Computed values

| crystal | symmetry | case | functional | remark | result | experiment |
|---|---|---|---|---|---|---|
| CdI2-type magnesium bromide | - | -1% isotropic strain within the (0001) plane | PBE+D3(BJ) | - | lowest zone-center optical phonon frequency (negative if imaginary) 93.53 cm⁻¹; orientationally averaged electronic relative permittivity εr,∞ 3.456 | - |
| BaSrZr2O6 | P4/mmm | - | rigid-ion Morse (force field) | - | lowest zone-center optical phonon frequency (negative if imaginary) 75.83 cm⁻¹ | - |
| hcp Cd | P63/mmc | -4.5% biaxial strain in the (10-10) plane | DFT-PBEsol | - | lowest zone-center optical phonon frequency (negative if imaginary) 13.36 cm⁻¹ | - |
| rhombohedral PbCdTe2 | R3m | - | SevenNet-l3i5 (machine-learned potential) | - | lowest zone-center optical phonon frequency (negative if imaginary) 12.90 cm⁻¹ | - |
| trigonal H2FeO2 | P-3m1 | - | rev-vdW-DF2 | - | lowest zone-center optical phonon frequency (negative if imaginary) 256.7 cm⁻¹ | - |
| hexagonal ScGa2AlO6 | P-6m2 | - | MACE-MPA-0 (machine-learned potential) | - | lowest zone-center optical phonon frequency (negative if imaginary) 77.25 cm⁻¹ | - |
| trigonal CuAgB2H8 | P3m1 | - | PET-MAD-S 1.6 (machine-learned potential) | - | lowest zone-center optical phonon frequency (negative if imaginary) -749.3 cm⁻¹ | - |
| tetragonal CaMnSb2 | I4/mmm | - | PET-OMat-S (machine-learned potential) | not the ground state | lowest zone-center optical phonon frequency (negative if imaginary) -41.34 cm⁻¹ | - |
| cubic barium zirconate | - | - | DFT (LDA) | - | lowest zone-center optical phonon frequency (negative if imaginary) 103.2 cm⁻¹; orientationally averaged electronic relative permittivity εr,∞ 4.928 | electronic permittivity = 4 |
| trigonal Li2SnN2 | P-3m1 | under +1.12% shear between [0001] and [1-100] | r2SCAN+rVV10 | - | lowest zone-center optical phonon frequency (negative if imaginary) 262.4 cm⁻¹ | - |
| cubic YRuBi | F-43m | - | SCAN | - | lowest zone-center optical phonon frequency (negative if imaginary) 108.0 cm⁻¹ | - |
| hcp silver | P63/mmc | -2% isotropic strain within the (0001) plane | revPBE+D3(BJ) | - | lowest zone-center optical phonon frequency (negative if imaginary) 71.96 cm⁻¹ | - |
| cubic CoNiSi | F-43m | - | DFT-PBEsol | - | lowest zone-center optical phonon frequency (negative if imaginary) 241.9 cm⁻¹ | - |
| orthorhombic NaLiCo2O4 | Pmm2 | - | PET-OMAD-S (machine-learned potential) | - | lowest zone-center optical phonon frequency (negative if imaginary) -71.57 cm⁻¹ | - |
| trigonal Al3SbAs2 | P3m1 | under +6.75% shear between [11-20] and [1-100] | DFT-PBE | - | lowest zone-center optical phonon frequency (negative if imaginary) 50.89 cm⁻¹ | - |
| rhombohedral NaTaN2 | R-3m | +1.5% isotropic strain within the (0001) plane | DFT-PBEsol | - | lowest zone-center optical phonon frequency (negative if imaginary) -69.02 cm⁻¹; orientationally averaged electronic relative permittivity εr,∞ 9.033; zero-frequency electronic refractive index (directional average) 3.006 | - |
| beta-PtO2 | Pnnm | +1.2% biaxial strain in the (001) plane | PET-OMat-S (machine-learned potential) | - | lowest zone-center optical phonon frequency (negative if imaginary) 166.4 cm⁻¹ | - |
| trigonal CdZnSSe | P3m1 | +2.4% biaxial strain parallel to (0001), zero out-of-plane strain | DFT-PBE | - | lowest zone-center optical phonon frequency (negative if imaginary) 50.30 cm⁻¹ | - |
| GaAlNSb | Cm | - | PET-MAD-S 1.6 (machine-learned potential) | - | lowest zone-center optical phonon frequency (negative if imaginary) 45.26 cm⁻¹ | - |
| cubic Sr2HfGeO6 | Fm-3m | - | DFT-PBEsol | - | lowest zone-center optical phonon frequency (negative if imaginary) -102.5 cm⁻¹; orientationally averaged electronic relative permittivity εr,∞ 4.373; zero-frequency electronic refractive index (directional average) 2.091; Δn (ne − no) 0.000 | - |
| orthorhombic Ta2MoO8 | Cmmm | - | PET-OMAD-S (machine-learned potential) | - | lowest zone-center optical phonon frequency (negative if imaginary) -354.1 cm⁻¹ | - |
| tetragonal KLi2AuO2 | I4mm | - | DFT-PBE | - | lowest zone-center optical phonon frequency (negative if imaginary) -42.95 cm⁻¹; orientationally averaged electronic relative permittivity εr,∞ 3.760 | - |
| orthorhombic ordered Ge0.25Si0.75O2 | Immm | -1.5% isotropic strain within the (010) plane | DFT-r2SCAN | - | lowest zone-center optical phonon frequency (negative if imaginary) 203.9 cm⁻¹ | - |
| hexagonal ordered Ge1.5Si1.5N4 | P-6 | -2% isotropic strain within the (0001) plane | DFT-PBE | - | lowest zone-center optical phonon frequency (negative if imaginary) 128.6 cm⁻¹ | - |